Calculated properties

[r2SCAN+rVV10] Q³ α-cristobalite SiO2(101) surface (4.9 SiOH nm⁻²), band of the bend of OH bonded to Si (mixed with the Si-O stretch of OH bonded to Si; 3 modes per cell) at the reacting site after the step O-H* + MoCl5 → O-MoCl4* + HCl, computational cell 1.6 nm² in area (remark: the product may have lower forms): share of the named motion in the band = 57 %
[r2SCAN+rVV10] hydroxylated (-111) face of monoclinic-phase HfO2 with singly coordinated OH at 2.3 nm⁻² and bridging OH at 2.3 nm⁻², band of the Hf-Cl stretch of Cl bonded to Hf (2 modes per cell) at the reacting site after the step O-HfCl3* + H2O → O-HfCl2(OH)* + HCl (earlier: HfCl4 binds at O-H and loses Cl as HCl), computational cell 1.3 nm² in area (remark: the product may have lower forms; less sure, as it couples to atoms that were held): share of the named motion in the band = 43 %
[r2SCAN+rVV10] bare Mo(110), band of the bend of CH bonded to two C and two Mo (mixed with the C-C stretch of CH bonded to two C and two Mo; the 6th highest in wavenumber of 7 such; 4 modes per cell) at the reacting site before the step C5H5* + H* → CpH (earlier: CpH dissociates at a bond to H), 1.1 nm² cell: share of the named motion in the band = 58 %
[r2SCAN+rVV10] NH2/H-terminated AlN(10-10) (one NH2 on each surface Al, one H on each surface N), band of the rock of NH2 bonded to Al (2 modes per cell) at the reacting site before the step N-H* + Hf(NEtMe)4 → N-Hf(NEtMe)3* + HNEtMe, computational cell 0.9 nm² in area (remark: less sure, as it couples to atoms that were held): share of the named motion in the band = 68 %